With r2SCAN meta-GGA, we obtain for orthorhombic La$_{2}$Ni$_{5}$Zn$_{5}$ (Pmmm) a plasma frequency of 3.89 eV, a square root of the mean-square Fermi velocity of 3.88 ×10⁵ m/s, a ρ·λ of 13.9 ×10⁻¹⁶ Ω m², a minimum plasma frequency of 3.25 eV, a largest principal value of ω$_{p}$ of 4.72 eV and a product of resistivity and electron mean free path along the most favourable axis of 9.86 ×10⁻¹⁶ Ω m².

Calculations on monoclinic Sc$_{4}$GeTe$_{4}$ (C2/m) with r2SCAN+rVV10 yield a plasma frequency of 1.18 eV, a square root of the mean-square Fermi velocity of 3.91 ×10⁵ m/s, a ρ·λ of 144 ×10⁻¹⁶ Ω m², a minimum plasma frequency of 1.11 eV, a largest principal value of ω$_{p}$ of 1.22 eV and a product of resistivity and electron mean free path along the most favourable axis of 135 ×10⁻¹⁶ Ω m².

Calculations on InTaSe2 (P-6m2) with r2SCAN meta-GGA yield a plasma frequency of 3.40 eV, a square root of the mean-square Fermi velocity of 4.53 ×10⁵ m/s, a ρ·λ of 20.8 ×10⁻¹⁶ Ω m², a minimum plasma frequency of 2.74 eV, a largest principal value of ω$_{p}$ of 3.69 eV and a product of resistivity and electron mean free path along the most favourable axis of 17.6 ×10⁻¹⁶ Ω m².

Calculations on ZrTiGa (P63/mmc) with r2SCAN meta-GGA yield a plasma frequency of 3.62 eV, a square root of the mean-square Fermi velocity of 3.29 ×10⁵ m/s, a ρ·λ of 12.9 ×10⁻¹⁶ Ω m², a minimum plasma frequency of 3.00 eV, a largest principal value of ω$_{p}$ of 4.62 eV and a product of resistivity and electron mean free path along the most favourable axis of 8.46 ×10⁻¹⁶ Ω m².

Calculations on orthorhombic BaInSn$_{4}$ (Immm) with r2SCAN meta-GGA yield a plasma frequency of 4.29 eV, a square root of the mean-square Fermi velocity of 7.85 ×10⁵ m/s, a ρ·λ of 22.8 ×10⁻¹⁶ Ω m², a minimum plasma frequency of 2.82 eV, a largest principal value of ω$_{p}$ of 4.98 eV and a product of resistivity and electron mean free path along the most favourable axis of 17.2 ×10⁻¹⁶ Ω m².

With r2SCAN meta-GGA, we obtain for tetragonal Mg$_{2}$RhBi (P4/mmm) a plasma frequency of 6.88 eV, a square root of the mean-square Fermi velocity of 10.4 ×10⁵ m/s, a ρ·λ of 12.2 ×10⁻¹⁶ Ω m², a minimum plasma frequency of 5.60 eV, a largest principal value of ω$_{p}$ of 7.43 eV and a product of resistivity and electron mean free path along the most favourable axis of 11.3 ×10⁻¹⁶ Ω m².

With r2SCAN meta-GGA, we obtain for tetragonal TiNb$_{4}$Tc$_{5}$ (P4/mmm) a plasma frequency of 5.54 eV, a square root of the mean-square Fermi velocity of 7.82 ×10⁵ m/s, a ρ·λ of 13.1 ×10⁻¹⁶ Ω m², a minimum plasma frequency of 5.07 eV, a largest principal value of ω$_{p}$ of 5.76 eV and a product of resistivity and electron mean free path along the most favourable axis of 12.3 ×10⁻¹⁶ Ω m².

Calculations on monoclinic Ca$_{2}$PdCu (P2$_{1}$/m) with r2SCAN meta-GGA yield a plasma frequency of 4.19 eV, a square root of the mean-square Fermi velocity of 6.37 ×10⁵ m/s, a ρ·λ of 19.4 ×10⁻¹⁶ Ω m², a minimum plasma frequency of 3.31 eV, a largest principal value of ω$_{p}$ of 5.04 eV and a product of resistivity and electron mean free path along the most favourable axis of 14.1 ×10⁻¹⁶ Ω m².